Crystal & Space group & Functional & Calculated band gap [eV] \\
\hline
Pt$_2$Au$_3$ & I4/mmm & hybrid DFT (HSE06) & 0.0 \\